Computed values

Formula, Space group, Theory, Result
YbNbF7, P21/m, r2SCAN, mean atoms-in-molecules (AIM) basin volume for Yb 12.8 Å3; mean atoms-in-molecules (AIM) basin volume for Nb 9.5 Å3; mean atoms-in-molecules (AIM) basin volume for F 15.4 Å3
CoNi2Pd, P4/mmm, r2SCAN, mean atoms-in-molecules (AIM) basin volume for Co 10.6 Å3; mean atoms-in-molecules (AIM) basin volume for Ni 10.9 Å3; mean atoms-in-molecules (AIM) basin volume for Pd 14.5 Å3
Y2Mg3Ag, Pmm2, r2SCAN, mean atoms-in-molecules (AIM) basin volume for Y 21.6 Å3; mean atoms-in-molecules (AIM) basin volume for Mg 17.8 Å3; mean atoms-in-molecules (AIM) basin volume for Ag 38.9 Å3
TaPdSe5, Cmcm, r²SCAN+rVV10, mean atoms-in-molecules (AIM) basin volume for Pd 15.6 Å3; mean atoms-in-molecules (AIM) basin volume for Ta 12.5 Å3; mean atoms-in-molecules (AIM) basin volume for Se 26.0 Å3
La3MgIn3, C2/m, r2SCAN, mean atoms-in-molecules (AIM) basin volume for La 28.3 Å3; mean atoms-in-molecules (AIM) basin volume for Mg 9.9 Å3; mean atoms-in-molecules (AIM) basin volume for In 41.3 Å3
Ta6CoRu5, C2/m, r2SCAN, mean atoms-in-molecules (AIM) basin volume for Ta 13.7 Å3; mean atoms-in-molecules (AIM) basin volume for Co 14.0 Å3; mean atoms-in-molecules (AIM) basin volume for Ru 18.1 Å3
RbInAl2I8, P-3, r²SCAN+rVV10, mean atoms-in-molecules (AIM) basin volume for Rb 35.5 Å3; mean atoms-in-molecules (AIM) basin volume for In 32.6 Å3; mean atoms-in-molecules (AIM) basin volume for Al 6.8 Å3; mean atoms-in-molecules (AIM) basin volume for I 54.5 Å3
Ni5(SeO3)4Cl2, P-1, r²SCAN+U, mean atoms-in-molecules (AIM) basin volume for Ni 9.3 Å3; mean atoms-in-molecules (AIM) basin volume for Se 17.2 Å3; mean atoms-in-molecules (AIM) basin volume for Cl 27.6 Å3; mean atoms-in-molecules (AIM) basin volume for O 13.3 Å3
YRuAl4, Pmma, r2SCAN, mean atoms-in-molecules (AIM) basin volume for Y 16.5 Å3; mean atoms-in-molecules (AIM) basin volume for Ru 37.4 Å3; mean atoms-in-molecules (AIM) basin volume for Al 13.6 Å3
TbCl2F, C2/c, r2SCAN, mean atoms-in-molecules (AIM) basin volume for Tb 14.7 Å3; mean atoms-in-molecules (AIM) basin volume for Cl 26.7 Å3; mean atoms-in-molecules (AIM) basin volume for F 14.7 Å3
BaAu4Ga4, P42/nmc, r2SCAN, mean atoms-in-molecules (AIM) basin volume for Ba 26.2 Å3; mean atoms-in-molecules (AIM) basin volume for Au 24.7 Å3; mean atoms-in-molecules (AIM) basin volume for Ga 15.7 Å3
Sc2NbCo5Si2, P4/mbm, r2SCAN, mean atoms-in-molecules (AIM) basin volume for Sc 10.3 Å3; mean atoms-in-molecules (AIM) basin volume for Nb 14.5 Å3; mean atoms-in-molecules (AIM) basin volume for Co 15.1 Å3; mean atoms-in-molecules (AIM) basin volume for Si 12.8 Å3
LaMgPtAu, R3m, r2SCAN, mean atoms-in-molecules (AIM) basin volume for La 21.9 Å3; mean atoms-in-molecules (AIM) basin volume for Mg 6.6 Å3; mean atoms-in-molecules (AIM) basin volume for Pt 31.3 Å3; mean atoms-in-molecules (AIM) basin volume for Au 29.8 Å3
TiRh2Zn, P4/mmm, r2SCAN, mean atoms-in-molecules (AIM) basin volume for Ti 8.9 Å3; mean atoms-in-molecules (AIM) basin volume for Rh 17.8 Å3; mean atoms-in-molecules (AIM) basin volume for Zn 11.3 Å3
Li3AsO4, Pmn2_1, r2SCAN, mean atoms-in-molecules (AIM) basin volume for Li 3.0 Å3; mean atoms-in-molecules (AIM) basin volume for As 7.6 Å3; mean atoms-in-molecules (AIM) basin volume for O 16.5 Å3
Ni(VO)2(PO4)2·4H2O, I4/m, r²SCAN+U, mean atoms-in-molecules (AIM) basin volume for Ni 8.8 Å3; mean atoms-in-molecules (AIM) basin volume for V 8.0 Å3; mean atoms-in-molecules (AIM) basin volume for H 1.8 Å3; mean atoms-in-molecules (AIM) basin volume for P 2.7 Å3; mean atoms-in-molecules (AIM) basin volume for O 15.2 Å3
Y3Ga5HfO14, P321, r2SCAN, mean atoms-in-molecules (AIM) basin volume for Y 13.0 Å3; mean atoms-in-molecules (AIM) basin volume for Ga 8.2 Å3; mean atoms-in-molecules (AIM) basin volume for Hf 9.8 Å3; mean atoms-in-molecules (AIM) basin volume for O 13.8 Å3
Ag4BeCl6, Cc, r²SCAN+rVV10, mean atoms-in-molecules (AIM) basin volume for Ag 19.9 Å3; mean atoms-in-molecules (AIM) basin volume for Be 1.8 Å3; mean atoms-in-molecules (AIM) basin volume for Cl 26.2 Å3
Ni5Zn2Si, I4/mmm, r2SCAN, mean atoms-in-molecules (AIM) basin volume for Ni 11.0 Å3; mean atoms-in-molecules (AIM) basin volume for Zn 11.1 Å3; mean atoms-in-molecules (AIM) basin volume for Si 10.9 Å3
La2Pd3Ga4Ge, P-4m2, r2SCAN, mean atoms-in-molecules (AIM) basin volume for La 22.2 Å3; mean atoms-in-molecules (AIM) basin volume for Pd 22.1 Å3; mean atoms-in-molecules (AIM) basin volume for Ga 16.5 Å3; mean atoms-in-molecules (AIM) basin volume for Ge 21.1 Å3
Sr(NO2)2·H2O, P2_1, r2SCAN, mean atoms-in-molecules (AIM) basin volume for Sr 16.7 Å3; mean atoms-in-molecules (AIM) basin volume for N 11.2 Å3; mean atoms-in-molecules (AIM) basin volume for H 2.0 Å3; mean atoms-in-molecules (AIM) basin volume for O 15.6 Å3
Sr7H12Br2, P-6, r2SCAN, mean atoms-in-molecules (AIM) basin volume for Sr 18.9 Å3; mean atoms-in-molecules (AIM) basin volume for H 12.6 Å3; mean atoms-in-molecules (AIM) basin volume for Br 33.2 Å3
BaCa2Al, P4mm, r2SCAN, mean atoms-in-molecules (AIM) basin volume for Ba 36.7 Å3; mean atoms-in-molecules (AIM) basin volume for Ca 35.2 Å3; mean atoms-in-molecules (AIM) basin volume for Al 49.2 Å3
ordered Ba0.5Sr1.5In, Pmc2_1, r2SCAN, mean atoms-in-molecules (AIM) basin volume for Ba 35.5 Å3; mean atoms-in-molecules (AIM) basin volume for Sr 26.0 Å3; mean atoms-in-molecules (AIM) basin volume for In 66.5 Å3
TlCeBr4, C2/c, r²SCAN+U, mean atoms-in-molecules (AIM) basin volume for Tl 33.2 Å3; mean atoms-in-molecules (AIM) basin volume for Ce 21.8 Å3; mean atoms-in-molecules (AIM) basin volume for Br 41.0 Å3
ZrO2, C2/m, r2SCAN, mean atoms-in-molecules (AIM) basin volume for Zr 10.5 Å3; mean atoms-in-molecules (AIM) basin volume for O 17.1 Å3
Sc4GeS2, Cmcm, r2SCAN, mean atoms-in-molecules (AIM) basin volume for Sc 12.9 Å3; mean atoms-in-molecules (AIM) basin volume for Ge 33.9 Å3; mean atoms-in-molecules (AIM) basin volume for S 25.2 Å3
MgCrSF5, P1, r²SCAN+U, mean atoms-in-molecules (AIM) basin volume for Mg 5.1 Å3; mean atoms-in-molecules (AIM) basin volume for Cr 8.4 Å3; mean atoms-in-molecules (AIM) basin volume for S 32.4 Å3; mean atoms-in-molecules (AIM) basin volume for F 17.0 Å3
Sc2Co3Si, R-3m, r2SCAN, mean atoms-in-molecules (AIM) basin volume for Sc 10.5 Å3; mean atoms-in-molecules (AIM) basin volume for Co 15.0 Å3; mean atoms-in-molecules (AIM) basin volume for Si 16.1 Å3
CuC5O2N2H3Br, Pmc2_1, r²SCAN+rVV10, mean atoms-in-molecules (AIM) basin volume for Cu 10.6 Å3; mean atoms-in-molecules (AIM) basin volume for C 8.2 Å3; mean atoms-in-molecules (AIM) basin volume for O 16.7 Å3; mean atoms-in-molecules (AIM) basin volume for N 13.0 Å3; mean atoms-in-molecules (AIM) basin volume for H 5.4 Å3; mean atoms-in-molecules (AIM) basin volume for Br 36.1 Å3
VRhPt2, Amm2, r2SCAN, mean atoms-in-molecules (AIM) basin volume for V 9.0 Å3; mean atoms-in-molecules (AIM) basin volume for Rh 14.7 Å3; mean atoms-in-molecules (AIM) basin volume for Pt 16.7 Å3
Rh2AuIn4, R-3m, r2SCAN, mean atoms-in-molecules (AIM) basin volume for Rh 21.2 Å3; mean atoms-in-molecules (AIM) basin volume for Au 25.5 Å3; mean atoms-in-molecules (AIM) basin volume for In 19.8 Å3